CaZnTeS (space group #160) / r2SCAN+rVV10 / shear modulus 5 GPa / Young's modulus 15 GPa
Y4ZnSi3 (space group #25), Al interstitial (Al_i) / r2SCAN / change of the cell's net moment with one Al atom added -0.29 μB